- cubic GaRhRuV in F-43m: r²SCAN nearest neighbours (Ru–Ga) 2.60 Å, nearest neighbours (V–Rh) 2.60 Å, nearest neighbours (V–Ru) 2.60 Å
- triclinic Y12Ge5S28 in P1: r²SCAN nearest neighbours (Ge–S) 2.18 Å, nearest neighbours (Y–S) 2.66 Å
- rhombohedral Pt8Sr3Ba in R3m: r²SCAN nearest neighbours (Pt–Pt) 2.75 Å, nearest neighbours (Sr–Pt) 3.22 Å, nearest neighbours (Ba–Pt) 3.26 Å
- tetragonal MoW4V4 in I4/mmm: r²SCAN nearest neighbours (V–V) 2.63 Å, nearest neighbours (W–W) 2.65 Å, nearest neighbours (W–Mo) 2.69 Å
- orthorhombic Ga2CuLu in Cmcm: r²SCAN nearest neighbours (Cu–Ga) 2.56 Å, nearest neighbours (Lu–Cu) 2.86 Å
- triclinic PdCuAg2Cl6 in P1: r2SCAN+U+rVV10 nearest neighbours (Cu–Cl) 2.23 Å, nearest neighbours (Pd–Cl) 2.30 Å, nearest neighbours (Ag–Cl) 2.55 Å
- orthorhombic ZnCaSrSi3 in Fmmm: r²SCAN nearest neighbours (Si–Si) 2.33 Å, nearest neighbours (Zn–Si) 2.35 Å, nearest neighbours (Ca–Si) 3.21 Å, nearest neighbours (Sr–Zn) 3.28 Å
- monoclinic Ga3Zn7 in C2/m: r²SCAN nearest neighbours (Zn–Zn) 2.48 Å, nearest neighbours (Zn–Ga) 2.49 Å
- monoclinic Pu2AgTlBr8 in P2/m: r2SCAN+rVV10 nearest neighbours (Ag–Br) 2.79 Å, nearest neighbours (Pu–Br) 2.82 Å, nearest neighbours (Tl–Br) 3.18 Å
- rhombohedral HfMgY2O6 in R3: r²SCAN nearest neighbours (Hf–O) 2.04 Å, nearest neighbours (Mg–O) 2.08 Å, nearest neighbours (Y–O) 2.22 Å
- triclinic C17H12Br2S5 in P-1: r2SCAN+rVV10 nearest neighbours (C–H) 1.08 Å, nearest neighbours (C–C) 1.37 Å, nearest neighbours (C–S) 1.65 Å, nearest neighbours (C–Br) 1.90 Å
- Ti2IrPt5 in Pbam: r²SCAN nearest neighbours (Ti–Pt) 2.71 Å, nearest neighbours (Ti–Ir) 2.72 Å, nearest neighbours (Pt–Pt) 2.75 Å
- tetragonal InPt4La2Si3 in P-4m2: r²SCAN nearest neighbours (Pt–Si) 2.39 Å, nearest neighbours (Pt–In) 2.64 Å, nearest neighbours (La–Pt) 3.27 Å
- rhombohedral Zn2Cd2KAs2P in R-3m: r²SCAN nearest neighbours (Zn–As) 2.45 Å, nearest neighbours (Cd–As) 2.67 Å, nearest neighbours (Cd–P) 2.70 Å, nearest neighbours (K–As) 3.40 Å
- monoclinic C2H9AgN2O2 in P2_1/c: r2SCAN+rVV10 nearest neighbours (N–H) 1.02 Å, nearest neighbours (C–H) 1.09 Å, nearest neighbours (C–O) 1.26 Å, nearest neighbours (Ag–N) 2.12 Å
- LaMnPoO6 in C2/c: r2SCAN+U nearest neighbours (Mn–O) 1.94 Å, nearest neighbours (Po–O) 2.00 Å, nearest neighbours (La–O) 2.42 Å